Calculations on a (100)-oriented surface of LiSr2RuO6 (lithium strontium ruthenium oxide) (I4/m) (10.9 Å film) with HSE06 yield an ionization potential of 6.3 eV. Calculations on a (110)-oriented surface of BaTiO3 (barium titanium oxide) (C2/c) (15.1 Å film) with r2SCAN+D3(BJ)-ATM yield an ionization potential of 5.7 eV. With r²SCAN, we obtain for a (001)-oriented surface of BiAsS3 (Pnma) (19.5 Å film) an ionization potential of 5.7 eV. With HSEsol, we obtain for a sheet of MgTe (R-3m) (2 layers) an ionization potential of 6.3 eV. Calculations on the (110) surface of chalcopyrite ZnSnN2 (I-42d) (10.0 Å film) with HSE12 yield an ionization potential of 6.2 eV. With r2SCAN+D4, we obtain for a (100)-oriented surface of Mg2CdZn2Se5 (magnesium cadmium zinc selenide) (I-4m2) (4.1 Å film) an ionization potential of 6.0 eV. With optB88-vdW, we obtain for a (100)-oriented surface of Pb3CdS4 (lead cadmium sulfide) (Imm2) (8.1 Å film) an ionization potential of 4.9 eV. With r²SCAN, we obtain for a (001)-oriented surface of GdRuO4 (gadolinium ruthenium oxide) (P21/c) (7.2 Å film) (remark: not the ground state; doubtful: the run may have ended in a false, metastable or unconverged electronic or spin state) an ionization potential of 4.7 eV. With r²SCAN, we obtain for a (311)-oriented surface of cuprite (Cu2O) (7.6 Å film) an ionization potential of 5.3 eV. Experiment gives Cu2O (Pn-3m) an ionisation energy of 5.15 eV (photoemission threshold). With HSE06, we obtain for the (010) surface of Y4CuIn (P21/m) (3.5 Å film) an ionization potential of 2.8 eV. Calculations on a (001)-oriented surface of pseudobrookite Sc2TiO5 (20.0 Å film) with BLYP yield an ionization potential of 7.1 eV. With AM05, we obtain for a (010)-oriented surface of SrAl2TiO6 (strontium aluminum titanium oxide) (C2/c) (11.0 Å film) an ionization potential of 6.3 eV. Calculations on an isolated sheet of In4Se3S (Pm) (1 layer) with r2SCAN+D3(BJ) (remark: doubtful) yield an ionization potential of 6.3 eV. Calculations on the (111) surface of Rb2PoBr6 (Fm-3m) (18.7 Å film) with r²SCAN yield an ionization potential of 6.7 eV. With sX-LDA, we obtain for a (11-20)-oriented surface of CsAcSSe (R3m) (6.7 Å film) an ionization potential of 4.3 eV. With WC, we obtain for the (010) surface of Ba2HgO2Br2 (C2/m) (10.6 Å film) an ionization potential of 5.1 eV. With PBEsol, we obtain for tellurium on the sulfur site (next to 3 Zr) in a sheet of HfZr3S8 (hafnium zirconium sulfide) (1 in 24) an ionization potential of 6.1 eV. Calculations on a (11-20)-oriented surface of ZnAlAsSe (R3m) (4.0 Å film) with TASK yield an ionization potential of 6.1 eV. With r2SCAN+D3(BJ), we obtain for an isolated sheet of Ga2TeSe (P63mc) (3 layers) (remark: doubtful) an ionization potential of 5.7 eV. With HSE06, we obtain for a (001)-oriented surface of Na2TiO3 (sodium titanium oxide) (C2/c) (10.0 Å film) an ionization potential of 6.1 eV. Calculations on a (010)-oriented surface of Cd3S2Te (Fdd2) (6.4 Å film) with HISS+SOC yield an ionization potential of 6.5 eV. Calculations on a (11-20)-oriented surface of MgSc2MnO6 (magnesium scandium manganese oxide) (R-3) (5.3 Å film) with PBEsol yield an ionization potential of 5.6 eV. With HSEsol, we obtain for a (100)-oriented surface of In2GaAs2Sb (I-4m2) (4.3 Å film) an ionization potential of 5.1 eV. Calculations on a (110)-oriented surface of LiCN (Pnma) (10.1 Å film) with PBEsol yield an ionization potential of 7.3 eV. With HSEsol, we obtain for the (001) surface of CdSe (P42/mnm) (10.8 Å film) an ionization potential of 6.2 eV. As measured, CdSe (phase not stated) has an ionisation energy of 6.62 eV (photothreshold). With PBEsol, we obtain for a (010)-oriented surface of Na2CN2 (C2/m) (4.9 Å film) an ionization potential of 4.4 eV. Calculations on the (110) surface of ZnTiO3 (P-1) (11.7 Å film) with TM yield an ionization potential of 6.1 eV. With HSE06, we obtain for the (10-10) surface of AcOH (R-3m) (3.6 Å film) an ionization potential of 5.5 eV. With mBEEF, we obtain for a (100)-oriented surface of NaBGeO4 (I-4) (9.6 Å film) an ionization potential of 6.7 eV. Calculations on a (100)-oriented surface of LaCN2F (Cmcm) (7.7 Å film) with r²SCAN yield an ionization potential of 5.3 eV. Calculations on the (110) surface of GaAsO4 (C2221) (10.0 Å film) with HSE06 yield an ionization potential of 9.2 eV. Calculations on a (11-20)-oriented surface of SnSi3C2Ge2 (P3m1) (9.0 Å film) with r²SCAN yield an ionization potential of 4.9 eV.